Simulation summary

| Formula | Space group | System | Theory | Remark | Result |
|---|---|---|---|---|---|
| matlockite-type BaClF | P4/nmm, No. 129 | point defect Se<sub>Cl</sub>, 1 in every 8 substituted | DFT-r2SCAN | - | net spin magnetic moment per cell 0.999 Bohr magnetons; maximum spin magnetic moment on a single atom 0.509 Bohr magnetons |
| TiNi2Al3 | P-3m1 | - | DFT-PBE | - | electronic density of states near the Fermi level (within about 0.2 eV) 0.825 states/eV per atom |
| MnNbO4 | I-4m2 | - | DFT-PBE | - | wavenumber of the lowest-lying optical phonon at the Brillouin zone centre (negative if imaginary) 109.3 cm⁻¹ |
| hexagonal InTe | P6<sub>3</sub>/mmc, No. 194 | point defect O<sub>i</sub><sup>0</sup>, Te-rich limit, 32-atom supercell | PBE+D3 | doubtful: it includes the strain energy of another functional's geometry | defect formation enthalpy ΔH<sub>f</sub> -0.54 eV |
| rhombohedral ordered MgGe<sub>0.5</sub>Si<sub>0.5</sub>O<sub>3</sub> | R3, No. 146 | point defect V<sub>Ge</sub><sup>0</sup>, supercell of 40 atoms | HSE03 | - | computed maximum bandgap in the neighbourhood of the Fermi energy 3.557 eV; computed gap between the highest occupied and lowest unoccupied levels 0.000 eV; net spin magnetic moment per cell 4 Bohr magnetons; maximum spin magnetic moment on a single atom 0.553 Bohr magnetons |
| Cu2ZnSnS4 | I-42m | In substituting for Sn, 1 in 4 | MACE-MPA-0+D3(BJ) (machine-learned potential) | - | energy of substitution -0.27 eV |
| cubic AlN (110) surface | F-43m, No. 216 | 6.2-Å-thick slab | RPBE | doubtful: it includes the strain energy of another functional's geometry | E<sub>surf</sub> 2.31 J/m2 |
| MgCu | P4mm | neutral Cu vacancy (14-fold site), 24-atom cell | DFT-PBEsol | - | electronic density of states near the Fermi level (within about 0.4 eV) 0.340 states/eV per atom |
| cubic ordered Si<sub>0.125</sub>Ge<sub>0.875</sub> | P-43m, No. 215 | point defect C<sub>Ge</sub> (next to 4 Ge), 1 in every 56 substituted | DFT-r2SCAN | doubtful: it includes the strain energy of another functional's geometry | energy of substitution 2.24 eV |
| W2Mo3S3Se7 | Cm | sheet, 1 layer | r²SCANh | - | computed electronic band gap 2.10 eV |
| wurtzite CdSe | P63mc | (10-10) surface, 3.7 Å film | DFT-PBEsol | - | E<sub>surf</sub> 0.27 J/m2 |
| rhombohedral Ni<sub>3</sub>PtSi<sub>4</sub> | R3, No. 146 | point defect Al<sub>Si</sub> (next to 6 Ni, 1 Pt and 6 Si), x_Al = 6.25% | DFT-PBEsol | - | electronic density of states near the Fermi level (within about 0.4 eV) 0.386 states/eV per atom |
| trigonal ordered MoSTe<sub>0.5</sub>Se<sub>0.5</sub> | P3m1, No. 156 | point defect V<sub>Se</sub><sup>0</sup> (site 2 of 2), pure-element reservoirs, 36-atom supercell | rev-vdW-DF2 | - | defect formation enthalpy ΔH<sub>f</sub> 2.98 eV |
| ZnNi2O4 | Fd-3m | - | DFT-HSE06 | - | computed electronic band gap 0.00 eV |
| rhombohedral IrMo (10-10) surface | R-3m, No. 166 | 5.5-Å-thick slab | r²SCAN+rVV10 | - | electronic density of states near the Fermi level (within about 0.2 eV) 1.033 states/eV per atom |
| hexagonal ordered W<sub>0.5</sub>Mo<sub>0.5</sub>STe | P-6m2, No. 187 | point defect W<sub>Te</sub><sup>0</sup>, supercell of 24 atoms | DFT-HSE06 | doubtful | net spin magnetic moment per cell 0.500 Bohr magnetons; maximum spin magnetic moment on a single atom 0.708 Bohr magnetons |